Calculated properties

zinc-blende BP (F-43m, cubic), point defect N_i, q = +1, without phonon-carrier scattering by PBEsol (partly with r2SCAN force constants) + T-matrix and Boltzmann transport (remark: the same calculation in r2SCAN missed its lab check on dopants that give free carriers; from a small supercell, whose images affect the defect strongly) → phonon thermal conductivity at 300 K and a defect density of 1 × 10¹⁷ cm⁻³ 492 W m-1 K-1, lattice thermal conductivity κL (300 K, 1e18 defects/cm³) 468 W m-1 K-1, lattice thermal conductivity (LTC) with 1 × 10^19 defects/cm^3 at T = 300 K 354 W m-1 K-1, kph (300 K, defect conc. 1e20 cm⁻³) 175 W m-1 K-1, 300 K lattice thermal conductivity at a defect density of 1E21 cm-3 62.5 W m-1 K-1
3C-SiC (F-43m, cubic), point defect Ti_Si, charge-neutral by PBEsol (partly with r2SCAN force constants) + T-matrix and Boltzmann transport (remark: the same calculation in r2SCAN missed its lab check; may not be converged in the phonon mesh; from a small supercell, whose images affect the defect strongly) → phonon thermal conductivity at 300 K and a defect density of 1 × 10¹⁷ cm⁻³ 482 W m-1 K-1, lattice thermal conductivity κL (300 K, 1e18 defects/cm³) 474 W m-1 K-1, lattice thermal conductivity (LTC) with 1 × 10^19 defects/cm^3 at T = 300 K 417 W m-1 K-1, kph (300 K, defect conc. 1e20 cm⁻³) 259 W m-1 K-1, 300 K lattice thermal conductivity at a defect density of 1E21 cm-3 117 W m-1 K-1
AlAs, point defect Fe_i, defect conc. 1E20/cm³, zero charge, 2 unpaired e⁻ by PBEsol (partly with r2SCAN force constants) + T-matrix and Boltzmann transport (remark: the same calculation in r2SCAN missed its lab check; leaves out scattering by the defect's spin or reorientation) → 300 K lattice thermal conductivity with phonon MFPs boundary-limited to 20 nm 6.65 W m-1 K-1, 300 K lattice thermal conductivity with phonon MFPs boundary-limited to 100 nm 14.1 W m-1 K-1, 300 K lattice thermal conductivity with phonon MFPs boundary-limited to 1000 nm 25.9 W m-1 K-1
rhombohedral ZnInGaO4 (R3m, rhombohedral), point defect Si_Zn, ordered structure, charge state +2, phonon-carrier scattering neglected, defect concentration 1×10²⁰ cm⁻³, directionally averaged by PBEsol (partly with r2SCAN force constants) + T-matrix and Boltzmann transport (remark: the same calculation in r2SCAN missed its lab check on dopants that give free carriers; the defect's scattering is probably a little low; the real, disordered material conducts heat much less well) → 300 K lattice thermal conductivity with phonon MFPs boundary-limited to 20 nm 4.47 W m-1 K-1, 300 K lattice thermal conductivity with phonon MFPs boundary-limited to 100 nm 7.20 W m-1 K-1, 300 K lattice thermal conductivity with phonon MFPs boundary-limited to 1000 nm 11.8 W m-1 K-1